PBEsol predicts that Cd2AlIn3S8 (space group R-3m) has a frequency of the lowest Γ-point optical mode (negative values denote imaginary frequencies) of 50.55 cm⁻¹, an average electronic part of the relative permittivity of 7.182 and a n_avg (long-wavelength limit, mean over directions) of 2.680.
PBEsol gives TiSiO4 (space group Pmmm) (-3% biaxial strain in the (001) plane, other dimensions held) a frequency of the lowest Γ-point optical mode (negative values denote imaginary frequencies) of 90.49 cm⁻¹.
MACE-MPA-0 (machine-learned potential) gives ScVCu4Ga2 (space group P4/mmm) (remark: not the ground state) a frequency of the lowest Γ-point optical mode (negative values denote imaginary frequencies) of 41.63 cm⁻¹.
PBEsol predicts that BAl3P2As2 (space group Cmm2) has a frequency of the lowest Γ-point optical mode (negative values denote imaginary frequencies) of 108.4 cm⁻¹.
MACE-MPA-0 (machine-learned potential) predicts that Mn3Cr3Ge2 (space group R32) has a frequency of the lowest Γ-point optical mode (negative values denote imaginary frequencies) of 127.5 cm⁻¹.
PET-OMat-S (machine-learned potential) gives ScNbRu (space group Pmmm) a frequency of the lowest Γ-point optical mode (negative values denote imaginary frequencies) of 90.39 cm⁻¹.
HSE06 predicts that Zr3W2 (space group I4/mmm) has a frequency of the lowest Γ-point optical mode (negative values denote imaginary frequencies) of 64.33 cm⁻¹.
PET-OMat-S (machine-learned potential) predicts that HgZnTe2 (space group P63mc) has a frequency of the lowest Γ-point optical mode (negative values denote imaginary frequencies) of 19.46 cm⁻¹.
PBEsol gives K2Ru4As3P (space group Amm2) a frequency of the lowest Γ-point optical mode (negative values denote imaginary frequencies) of 97.04 cm⁻¹.
SevenNet-l3i5 (machine-learned potential) predicts that Fe4IrCoSi2 (space group P-4m2) has a frequency of the lowest Γ-point optical mode (negative values denote imaginary frequencies) of 77.17 cm⁻¹.
SevenNet-l3i5 (machine-learned potential) predicts that AgAu6In2 (space group C2/m) has a frequency of the lowest Γ-point optical mode (negative values denote imaginary frequencies) of 24.96 cm⁻¹.
SevenNet-l3i5+D3(BJ) (machine-learned potential) predicts that AuAs3O6 (space group P2/m) (remark: doubtful: it relaxed to a cell whose proportions differ from the given one's by over 8%) has a frequency of the lowest Γ-point optical mode (negative values denote imaginary frequencies) of -161.4 cm⁻¹.